triclinic Li8TaO6 [P-1] | HSE06 hybrid DFT | computed least direct gap: 1.81 eV | computed band gap with spin-orbit coupling: 1.70 eV